First-principles data

Compound & Space group & Functional & Remark & ΔE$_{f}$ [eV atom⁻¹] \\
\hline
tetragonal Pd$_{5}$V$_{4}$ & I4/mmm & r²SCAN+SOC & doubtful: it includes the strain energy of another functional's geometry & -0.2 \\
triclinic Pb$_{7}$S$_{5}$Se$_{2}$ & P$\bar{1}$ & GGA-PBEsol & doubtful: it relaxed to a cell whose proportions differ from the given one's by over 8% & -0.6 \\
orthorhombic WZrGe & Pnma & r²SCAN & - & -0.5 \\
MgSc2Ir & P4/mmm & r²SCAN+SOC & - & -0.6 \\
orthorhombic Pt$_{2}$Ta & Cmcm & MS-PBEl & doubtful: it includes the strain energy of another functional's geometry & -0.8 \\
Mg3RhPt2In3 & P-62m & GGA-PBEsol & - & -0.5 \\
tetragonal CuMgCa & P4/nmm & HSE & - & -0.1 \\
tetragonal Pd$_{4}$CaP$_{2}$ & P4$_{2}$/mnm & HSE & doubtful: it includes the strain energy of another functional's geometry & -0.9 \\